BaTiO₃–CaTiO₃ perovskite superlattice with (001) orientation, 1 and 1 cation planes in turn, stress-free
functional: HSE06 on r2SCAN+rVV10 geometries
remark: not checked against measurements
formation energy relative to 0.5 perovskite BaTiO₃ + 0.5 perovskite CaTiO₃: 132.8 meV per formula unit